DFT results

Ba2CuZn (P63/mmc), Cd substituting for Cu, sublattice concentration 1/8; LDA (remark: doubtful: it includes the strain energy of another functional's geometry); energy of substitution: -0.1 eV
AgInSeTe (R3m), S substituting for Te, sublattice concentration 1/7; PBEsol; energy of substitution: -0.5 eV
Mg2Hg2ZnS5 (Cm), As substituting for S (next to 2 Hg, 1 Mg and 1 Zn), sublattice concentration 1/15; HSE06 (remark: doubtful: it includes the strain energy of another functional's geometry); energy of substitution: 2.5 eV
Ag2BiInS4 (Pmn21), Si substituting for In, sublattice concentration 1/4; r2SCAN+rVV10 (remark: doubtful: it includes the strain energy of another functional's geometry); energy of substitution: 0.3 eV
IrCo2Cu2Al5 (C2/m), Si substituting for Al (next to 3 Al, 3 Co, 3 Cu and 2 Ir), sublattice concentration 1/15; SG4; energy of substitution: -0.4 eV
PuCl3 (P63/m), Ti substituting for Pu, sublattice concentration 1/6; PBEsol; energy of substitution: 2.8 eV
Hf3Co2Au3 (P-62m), Pt substituting for Au, 1 in 9; HSE06 (remark: doubtful: it includes the strain energy of another functional's geometry); energy of substitution: -1.2 eV
Co4Si5 (P21/m), Fe substituting for Co (site 1 of 4), sublattice concentration 1/16; r2SCAN; energy of substitution: 0.8 eV
ordered SnS1.5Se0.5, Bi substituting for Se in a sheet, sublattice concentration 1/6; r2SCAN; energy of substitution: 2.2 eV
cubic SnO2 (Pa-3), Te substituting for Sn, sublattice concentration 1/8; BEEF-vdW (remark: doubtful: it includes the strain energy of another functional's geometry); energy of substitution: 2.4 eV
Sc2Ir6B (Fm-3m), Ti substituting for Sc, sublattice concentration 1/8; N12; energy of substitution: 0.0 eV
V6MnIn (Pm-3), Zn substituting for Mn, 1 in 4; LDA (remark: doubtful: it includes the strain energy of another functional's geometry); energy of substitution: 0.3 eV
NiAs-type AuSn, Ru substituting for Au, sublattice concentration 1/16; PBEsol (remark: doubtful); energy of substitution: 0.6 eV
La2Zn3Ge (Pmm2), Hg substituting for Zn (next to 2 Ge and 1 Zn), 1 in 12; GAM (remark: doubtful: it includes the strain energy of another functional's geometry); energy of substitution: 0.5 eV
IrBi3O7 (Cmcm), P substituting for Bi (4-fold site), sublattice concentration 1/12; r2SCAN (remark: doubtful: the cell's symmetry or starting geometry may have kept it from a lower structure); energy of substitution: -0.3 eV
Cr3Si (Pm-3n), Ag substituting for Si, 1 in 8; HSE06; energy of substitution: 4.7 eV
ScSbTe (I4/mmm), Cl substituting for Te, sublattice concentration 1/10; r2SCAN+D3(BJ) (remark: doubtful); energy of substitution: -1.1 eV
Ti4AuC2As (P-6m2), Cu substituting for Au, sublattice concentration 1/4; r2SCAN+SOC; energy of substitution: 1.1 eV
Sr2Pd3AuGa4 (P-4m2), Al substituting for Ga (site 1 of 3), sublattice concentration 1/16; PBEsol; energy of substitution: -0.1 eV
Ge5Si (P31m), Ga substituting for Si, sublattice concentration 1/6; MACE-MPA-0 (machine-learned potential); energy of substitution: 0.0 eV
Sc4Sb3Te (Cmmm), Hf substituting for Sc (next to 5 Sb and 1 Te), sublattice concentration 1/16; PET-OMat-S (machine-learned potential); energy of substitution: 1.2 eV
Ca2Zn3Ga4Si (C222), Li substituting for Ga (site 2 of 3), sublattice concentration 1/12; r2SCAN+SOC (remark: doubtful: it includes the strain energy of another functional's geometry); energy of substitution: 0.2 eV
double perovskite MgLa2GeO6, Ta substituting for La, sublattice concentration 1/6; rev-vdW-DF2 (remark: doubtful: it includes the strain energy of another functional's geometry); energy of substitution: 4.6 eV
NbOI3 (C2), Mo substituting for Nb, 1 in 6; r2SCAN+rVV10; energy of substitution: 2.1 eV